Simulation summary

SnAl2HfO6 (P4/mmm) by MACE-MPA-0+D3(BJ) (machine-learned potential) => elastic constant C44 133.0 GPa, Poisson's ratio (Hill average) 0.249, longitudinal speed of sound in a polycrystal 7.020 km/s, transverse speed of sound in a polycrystal 4.056 km/s, elastic Debye temperature 619.0 K
trigonal Ga₄Al₂N₅P (P3m1, #156) by PET-OMAD-S (machine-learned potential) => elastic constant C44 76.03 GPa, Poisson's ratio (Hill average) 0.281, Vickers hardness (empirical estimate) 12.18 GPa, longitudinal speed of sound in a polycrystal 7.344 km/s, transverse speed of sound in a polycrystal 4.053 km/s, elastic Debye temperature 583.6 K